{"formula": "Ga5AsSb4", "sg": "I-4", "case": "+1.5% biaxial strain in the (110) plane, other dimensions held", "xc": "DFT-HSE06", "computed VBM–CBM gap [eV]": 0.49, "experimental value": "unstrained GaAs0.2Sb0.8 (alloy, F-43m): band gap 0.68 eV (polycrystal, 300 K, optical)"}